{"formula": "LuTi2Al2Ga2", "sg": "Imm2", "xc": "LDA", "remark": "doubtful: it includes the strain energy of another functional's geometry", "formation energy referenced to the I4/mmm phases of LuTi2Ga4 and LuTi2Al4 [meV/atom]": -3.118}